Simulation summary

Calculations on hydrogen interstitial in melt-quenched amorphous InGaZnO4 (3 K/ps) (168-atom sample no. 8) with HISS + transition-state theory with r²SCAN prefactors (remark: a learned potential made the glass; the activation energy is too high, to judge by measurements) yield a log10 of the defect's diffusivity in cm²/s (charge +1, at 100 °C) of -18.5, a log10 of the defect's diffusivity in cm²/s (charge +1, at 200 °C) of -15.1, a log10 of the defect's diffusivity in cm²/s (charge +1, at 300 °C) of -12.8 and a log10 of the defect's diffusivity in cm²/s (charge +1, at 400 °C) of -11.2.
Calculations on interstitial H in non-crystalline In-Zn oxide of metal ratio In:Zn = 1:5 (150-atom sample no. 4) with DD-PBE0 + transition-state theory with r²SCAN prefactors (remark: a learned potential made the glass; the activation energy is too high, to judge by measurements) yield a log10 of the defect's diffusivity in cm²/s (charge +1, at 100 °C) of -16.3, a log10 of the defect's diffusivity in cm²/s (charge +1, at 200 °C) of -13.5, a log10 of the defect's diffusivity in cm²/s (charge +1, at 300 °C) of -11.7 and a log10 of the defect's diffusivity in cm²/s (charge +1, at 400 °C) of -10.4.
Calculations on interstitial H in non-crystalline Ga-Zn oxide of metal ratio Ga:Zn = 2:1 (168-atom sample no. 2) with r²SCAN + transition-state theory (remark: a learned potential made the glass; the activation energy is too high, to judge by measurements) yield a log10 of the defect's diffusivity in cm²/s (charge +1, at 100 °C) of -16.3, a log10 of the defect's diffusivity in cm²/s (charge +1, at 200 °C) of -13.2, a log10 of the defect's diffusivity in cm²/s (charge +1, at 300 °C) of -11.2 and a log10 of the defect's diffusivity in cm²/s (charge +1, at 400 °C) of -9.8.
With HISS + transition-state theory with r²SCAN prefactors, we obtain for O-vacancy defect in a-In-Ga-Zn-O of metal composition In:Ga:Zn = 1:1:2 (atomic) (162-atom sample no. 2) (remark: a learned potential made the glass; not checked against measurements; the highest saddle's energy is only estimated) a log10 of the defect's diffusivity in cm²/s (at 100 °C, Fermi level at the conduction band minimum, with trapping at charge 0) of -26.3, a log10 of the defect's diffusivity in cm²/s (at 200 °C, Fermi level at the conduction band minimum, with trapping at charge 0) of -20.9, a log10 of the defect's diffusivity in cm²/s (at 300 °C, Fermi level at the conduction band minimum, with trapping at charge 0) of -17.5 and a log10 of the defect's diffusivity in cm²/s (at 400 °C, Fermi level at the conduction band minimum, with trapping at charge 0) of -15.1.
Calculations on vacant O site in amorphous Ga–Zn oxide (Ga:Zn = 1:1) (162-atom sample no. 2) with HISS + transition-state theory with r²SCAN prefactors (remark: a learned potential made the glass; not checked against measurements; corrected for the glass's own relaxation) yield a log10 of the defect's diffusivity in cm²/s (charge +2, at 100 °C) of -29.9, a log10 of the defect's diffusivity in cm²/s (charge +2, at 200 °C) of -23.9, a log10 of the defect's diffusivity in cm²/s (charge +2, at 300 °C) of -20.1 and a log10 of the defect's diffusivity in cm²/s (charge +2, at 400 °C) of -17.4.
Calculations on vacant O site in amorphous Ga–Zn oxide (Ga:Zn = 1:5) (150-atom sample no. 4) with DD-PBE0 + transition-state theory with r²SCAN prefactors (remark: a learned potential made the glass; not checked against measurements) yield a log10 of the defect's diffusivity in cm²/s (at 100 °C, Fermi level at the conduction band minimum, with trapping at charge 0) of -36.3, a log10 of the defect's diffusivity in cm²/s (at 200 °C, Fermi level at the conduction band minimum, with trapping at charge 0) of -28.7, a log10 of the defect's diffusivity in cm²/s (at 300 °C, Fermi level at the conduction band minimum, with trapping at charge 0) of -23.7 and a log10 of the defect's diffusivity in cm²/s (at 400 °C, Fermi level at the conduction band minimum, with trapping at charge 0) of -20.2.
With DD-PBE0 + transition-state theory with r²SCAN prefactors, we obtain for O-vacancy defect in a-In-Ga-Zn-O of metal composition In:Ga:Zn = 1:2:1 (atomic) (171-atom sample no. 3) (remark: a learned potential made the glass; not checked against measurements; the highest saddle's energy is only estimated; corrected for the glass's own relaxation) a log10 of the defect's diffusivity in cm²/s (charge +2, at 100 °C) of -23.1, a log10 of the defect's diffusivity in cm²/s (charge +2, at 200 °C) of -18.6, a log10 of the defect's diffusivity in cm²/s (charge +2, at 300 °C) of -15.7 and a log10 of the defect's diffusivity in cm²/s (charge +2, at 400 °C) of -13.7.
Calculations on interstitial H in non-crystalline In-Ga oxide of metal ratio In:Ga = 2:1 (180-atom sample no. 1) with HSE06 (relaxed in HSE06) + transition-state theory with r²SCAN prefactors (remark: a learned potential made the glass; the activation energy is too high, to judge by measurements) yield a log10 of the defect's diffusivity in cm²/s (charge +1, at 100 °C) of -18.1, a log10 of the defect's diffusivity in cm²/s (charge +1, at 200 °C) of -14.7, a log10 of the defect's diffusivity in cm²/s (charge +1, at 300 °C) of -12.4 and a log10 of the defect's diffusivity in cm²/s (charge +1, at 400 °C) of -10.8.
With HSE06 (relaxed in HSE06) + transition-state theory with r²SCAN prefactors, we obtain for interstitial H in non-crystalline Ga-Zn oxide of metal ratio Ga:Zn = 5:1 (174-atom sample no. 6) (remark: a learned potential made the glass; the activation energy is too high, to judge by measurements) a log10 of the defect's diffusivity in cm²/s (charge +1, at 100 °C) of -25.3, a log10 of the defect's diffusivity in cm²/s (charge +1, at 200 °C) of -20.0, a log10 of the defect's diffusivity in cm²/s (charge +1, at 300 °C) of -16.5 and a log10 of the defect's diffusivity in cm²/s (charge +1, at 400 °C) of -14.0.